DFT results

Task: estimate the transition-state theory on optB88-vdW//r2SCAN+rVV10 result for the reaction [CHO2]* + HfCl4 → Cl* + [CHO2]HfCl3* at a full inhibitor layer of HCOOH (bound by HCOOH + OH* → CHO2* + H2O; 6.7 per nm²) on a-HfO2 (6.7 OH/nm²) (1.19 nm² cell, gas at 10 Pa) (remark: not checked against measurements; from a constrained structure, not a true saddle; no saddle was found; one patch of a glass that a learned potential made; with estimated vibrations).
Answer: log10 of the forward turnover frequency in s⁻¹ at 250 °C, neglecting the reverse reaction 4.0

Task: estimate the transition-state theory on r2SCAN+rVV10 result for the reaction [CH3O3S]* + MoO2Cl2 → Cl* + [CH3O3S]MoO2Cl* at a full inhibitor layer of methanesulfonic acid (bound by MeSO3H → CH3SO3* + ½ H2; 5.6 per nm²) on clean TiN (100) facet (1.78 nm² cell, gas at 10 Pa) (remark: not checked against measurements; from a constrained structure, not a true saddle; its electronic state is in doubt; the final products' energy is unknown; with estimated vibrations).
Answer: log10 of net reaction events per site per second at 250 °C, disregarding competing reactions -41.1, log10 of net reaction events per site per second at 400 °C, disregarding competing reactions -32.4 and log10 of net reaction events per site per second at 550 °C, disregarding competing reactions -26.8

Q: What does optB88-vdW//r2SCAN+rVV10 give for the reaction MoO2(acac)2 → MoO(acac)2* + O* (MoO2(acac)2 = bis(acetylacetonato)dioxomolybdenum) at a full inhibitor layer of acetic acid (bound by AcOH → C2H3O2* + ½ H2; 7.4 per nm²), less one molecule per cell, on bare (110) face of tungsten (1.48 nm² cell) (remark: not checked against measurements; from a constrained structure, not a true saddle; its electronic state is in doubt; the inhibitors move aside, over an unknown barrier)?
A: The ΔE‡ relative to the separated reactants is 0.70 eV, the transition-state energy relative to the adsorbed state is 1.65 eV and the change in transition-state energy on inhibition, inhibited minus uninhibited, most favourable site on each surface is 6.16 eV.

Q: What does transition-state theory on ωB97M-V//r2SCAN+rVV10 give for the reaction Ru(PhEt)(Et-chd·H)* + H2 → RuH(PhEt)* + Et-chd·H2 on β-Si3N4(0001) with 6.0 OH and 6.0 NH per nm², carrying the product of O-H* + Ru(PhEt)(Et-chd) → O-Ru(PhEt)(Et-chd·H)* (1.50 nm² cell, gas at 10 Pa) (remark: not checked against measurements; a lower path may exist; the slab has a lower form)?
A: The Arrhenius activation energy at 250 °C, relative to the adsorbed state is 0.91 eV, the common logarithm of the forward reaction rate coefficient (per second, from the adsorbed state) at 250 °C is 2.0, the log10(k_rev/s⁻¹) at 250 °C is 11.6 and the log10 of the fraction of impinging molecules that react at 250 °C is -10.8.

Q: What does transition-state theory on r2SCAN+rVV10 give for the reaction C2H5S* → C2H5* + S* at a full inhibitor layer of ethanethiol (bound by EtSH → C2H5S* + ½ H2; 6.3 per nm²) on bare (0001) face of ruthenium (1.57 nm² cell) (remark: this method missed its lab check on layers' densities and losses; the loss may only thin the layer; the product can fall back, so it assumes a further step that takes 1 s; the products may lie far above their lowest places; with estimated vibrations)?
A: The log10 of net reaction events per site per second at 150 °C, disregarding competing reactions is 0.6, the log10 of net reaction events per site per second at 250 °C, disregarding competing reactions is 0.4, the log10 of net reaction events per site per second at 350 °C, disregarding competing reactions is 0.3 and the log10 of net reaction events per site per second at 450 °C, disregarding competing reactions is 0.2.

Task: estimate the ωB97M-V//r2SCAN+rVV10 result for the reaction RuCp2 → Ru(C5H5)* + C5H5* (opening one of the surface's Si-O bonds; RuCp2 = bis(cyclopentadienyl)ruthenium) on α-cristobalite SiO2(101) slab terminated with chlorine at 4.9 atoms/nm² (1.63 nm² cell) (remark: not checked against measurements; other bonds change too).
Answer: reaction energy before product desorption, relative to the separated reactants 5.16 eV

Q: What does optB88-vdW//r2SCAN+rVV10 give for the reaction [C6H6N]* + HfCp2Me2 → Me* + [C6H6N]Hf(C5H5)2Me (HfCp2Me2 = bis(cyclopentadienyl)dimethylhafnium) at a full inhibitor layer of aniline (bound by aniline → C6H6N* + ½ H2; 5.4 per nm²) on bare (111) face of copper (1.48 nm² cell) (remark: not checked against measurements; a higher saddle may lie on the way; a surface atom is drawn up, over an unknown barrier; an inhibitor lifts off the surface, over an unknown barrier; includes a rearrangement of the surface; the top may be a constrained point on the way into the layer)?
A: The ΔE‡ relative to the separated reactants is 0.88 eV.

Q: What does transition-state theory on HSE06-D3(BJ)//r2SCAN+rVV10 give for the reaction Mo(C6H6)(C6H5)* + H2 → Mo(C6H5)(H2)* + C6H6 (with the co-reactant's H-H bond parted) on Cu2O(100) with 5.6 bridging OH per nm² (a model of copper's native oxide), carrying the product of Mo(C6H6)2 → C12H11Mo* + H* (by C-H scission) (1.43 nm² cell, gas at 10 Pa) (remark: not checked against measurements; a higher saddle may lie on the way; a lower path may exist; an approximate top, which may be no true saddle; an unconfirmed saddle; the precursor's own reaction is doubtful; with estimated vibrations)?
A: The log10 of net reaction events per site per second at 150 °C, disregarding competing reactions is -12.9, the log10 of net reaction events per site per second at 250 °C, disregarding competing reactions is -9.7, the log10 of net reaction events per site per second at 350 °C, disregarding competing reactions is -7.5 and the log10 of net reaction events per site per second at 450 °C, disregarding competing reactions is -5.9.